With r²SCAN + SOC, we obtain for TaCr2 [Fd-3m] (r2SCAN structure) a Sharvin conductance per unit area through the (001) plane of 0.709 ×10¹⁵ S/m², a Sharvin conductance per unit area through the (110) plane of 0.717 ×10¹⁵ S/m² and a Sharvin conductance per unit area through the (111) plane of 0.711 ×10¹⁵ S/m².